Computed values

formula; symmetry; functional; result
TaMnRuSn; F-43m; r2SCAN; frequency of the highest polar LO mode 298 cm-1
MnPdTeO₆; P-31c; r²SCAN+U; "rms vibrational amplitude of manganese along a single axis at T = 0 K 0.044 Å; rms vibrational amplitude of palladium along a single axis at T = 0 K 0.029 Å; rms vibrational amplitude of tellurium along a single axis at T = 0 K 0.029 Å; rms vibrational amplitude of oxygen along a single axis at T = 0 K 0.053 Å"